Simulation summary

Formula	System	Method	Bader charge of reacting As (TS) [e]	Bader charge of reacting H (TS) [e]
clean GaN(0001)-2×2 with Ga adatoms	reaction AsH3(g) → AsH2* + H* (dissociative adsorption; AsH2 goes to the Ga rest atom and H to the Ga adatom) at an adatom and the nearest rest atom (bare Ga and bare Ga), 1.05 nm² cell	r²SCAN+rVV10	0.34	-0.11